bare Ru(0001), C atom (in C4H9S; bonded to 2 H, C and S) of reacted BuSH (split into C4H9S (on Ru) and H (on Ru)), coverage 0.99 per nm²
functional: RPBE ΔSCF on r²SCAN+rVV10 geometries
remark: not checked against measurements; other products may be lower
core-level C 1s binding-energy shift (relative to C bonded to 2 H, C and S in gaseous BuSH, after adding the adsorbate-free surface's work function): -1.47 eV

an O vacancy near the interface of amorphous Al2O3 on β-Ga2O3(-201), 1.1 Å into the amorphous Al2O3 from interface 1, total charge +2, reaction: H in the O vacancy + H on a nearby anion → the vacancy + H2
functional: hybrid DFT (HSE06)
remark: one path at one site in one model; the reactants have a lower arrangement; the products have a lower arrangement; not checked against measurements
energy of reaction (final minus initial state): 0.22 eV

clean (110) surface of tungsten, Cl atom (in Cl3Hf; bonded to Hf, and to W of the surface; one of 2 alike) of the adsorbed product of the step HfCl4 → HfCl3* + Cl*, coverage 0.88 per nm²
functional: r²SCAN ΔSCF on r²SCAN+rVV10 geometries
remark: its lab check passed, but had no case like this; the product may have lower forms
Cl 2p3/2 binding energy (referenced to the Fermi level, calibrated to one measured line): 199.14 eV

wurtzite Al0.75Sc0.25N containing 16.7 at.% gallium relative to total cations, (0001) film at 0% biaxial strain, one quasi-random Al28Sc12Ga8N48 cell, uniform polarization reversal through the layered hexagonal structure
functional: DFT (LDA)
remark: not checked against measurements
polarization reversal barrier: 295.2 meV per formula unit
energy of the switched state referenced to the as-built state, dopants staying on the same sites: 4.2 meV per formula unit

a-SiCN:H (21 at.% H, Si46N32C26H28), one He atom, at one cell's bottleneck, in a ring of 6 Si, 4 C and 2 N atoms, centred 1.35 Å from the nearest atom of the undisturbed glass, closest contact He to H 1.80 Å
functional: rev-vdW-DF2 on r²SCAN+rVV10 geometries
remark: not checked against measurements; the glass is a bond-switching model
permeation activation energy E_P (maximum along the most favorable pathway through the glass, measured from the free gas): 1.31 eV
migration barrier from the lowest-energy site to the highest saddle point on the most favorable path through the glass: 1.37 eV

pair of neutral Cl and K atoms in vacuum, lowest electronic state found, spin-unrestricted
functional: scalar-relativistic r²SCAN
number of excess majority-spin electrons at a distance of 0.15 Å: 2
number of excess majority-spin electrons at a distance of 0.2 Å: 4
number of excess majority-spin electrons at a distance of 0.25 Å: 4
number of excess majority-spin electrons at a distance of 0.3 Å: 2
number of excess majority-spin electrons at a distance of 0.35 Å: 2
number of excess majority-spin electrons at a distance of 0.4 Å: 2

Al(CH3)Cl2(a) → AlCl2(a) + CH3(a) on the molybdenum (321) surface
functional: harmonic transition-state theory on optB88-vdW//rev-vdW-DF2
remark: the same calculation in rev-vdW-DF2 missed its lab check on barriers
200 °C forward rate constant, log10(k/s⁻¹): 9.1
300 °C forward rate constant, log10(k/s⁻¹): 9.8
400 °C forward rate constant, log10(k/s⁻¹): 10.3
log₁₀(k_−1/s⁻¹), reverse step, per site with θ = 1 for each reacting adsorbate, T = 300 °C: 5.2
base-10 logarithm of the reactive sticking coefficient at 300 °C: 0.0

gas-phase dissociative electron attachment e⁻ + NiF(dmamp) → NiF⁻ + dmamp, dmamp: 1-dimethylamino-2-methyl-2-propoxo
functional: r²SCAN-D4//ωB97X-D3(BJ)
remark: not checked against measurements; a ground state's spin is unsure
thermochemical threshold at 0 K: 3.04 eV

Hf(OiPr)4 adsorbed on amorphous SiO2 with 4.1 OH per nm², coverage 0.34 per nm², intact
functional: r²SCAN+rVV10
remark: one small patch, and a learned potential made the glass; the surface is metastable, as it has a lower form; at best metastable, as a reacted form is lower in r2SCAN+rVV10
slab deformation energy: 0.21 eV
energy cost of distorting the adsorbate from its free geometry to its adsorbed geometry: 0.42 eV
interaction energy of the deformed adsorbate and surface: -2.23 eV
nonlocal dispersion contribution to the adsorption energy: -0.68 eV

4H-SiC, complex of boron replacing silicon and a missing carbon atom, 4H polytype, charge +1, on the C site with 4 Si at 1.88 to 1.90 Å and the Si site with 4 C at 1.89 to 1.90 Å, atom: Si with 3 C at 1.86 to 1.87 Å, 1.9 Å from the defect
functional: PBEsol ΔSCF on r²SCAN geometries
remark: such values missed their lab check; the frozen core may make Si's shifts 10 to 20% too large
Si 2p core-level shift relative to the same site in the perfect crystal: 0.49 eV
Si 2p binding energy minus its site-averaged value in the defect-free lattice: 0.47 eV

cubic Y2O3, complex of a native oxygen interstitial and a native oxygen interstitial, charge -2, atom: O with 4 Y at 2.16 to 2.23 Å and 6 O at 2.61 to 2.70 Å, part of the defect
functional: HSE06 ΔSCF on r²SCAN geometries
remark: such values missed their lab check
O 1s core-level shift (CLS) referenced to the ideal bulk crystal: -1.36 eV

gaseous ReO2Cl3⁺, doublet, cation of: trichlorodioxorhenium
functional: ωB97X-D3(BJ)
zero-point energy E_ZP: 0.306 eV
lowest harmonic wavenumber ν̃_min: 42 cm⁻¹
maximum harmonic vibrational wavenumber: 1144 cm⁻¹